{"compound": "ordered W0.5Mo0.5S0.5Se1.5", "space_group": "P3m1, trigonal", "system": "neutral W vacancy, 24-atom cell, from the pure elements", "method": "PET-OMat-S+D3(BJ) (machine-learned potential)", "formation energy [eV]": 4.5}
{"compound": "Cd3SeTe2", "space_group": "C2, monoclinic", "system": "neutral Se-on-Te antisite, 24-atom cell, from the pure elements", "method": "PET-OMAD-S (machine-learned potential)", "formation energy [eV]": -0.3}
{"compound": "Al2NP", "space_group": "Cm, monoclinic", "system": "neutral Al-on-P antisite, under -2.25% of biaxial strain in the (10-10) plane (on the ordered crystal's own axes), 32-atom cell, from the pure elements", "method": "DFT (LDA)", "remark": "doubtful: it includes the strain energy of another functional's geometry", "formation energy [eV]": 2.0}
{"compound": "cubic perovskite rubidium magnesium hydride", "system": "neutral Mg self-interstitial, 40-atom cell, from the pure elements", "method": "DFT (LDA)", "remark": "doubtful: it includes the strain energy of another functional's geometry", "formation energy [eV]": 4.4}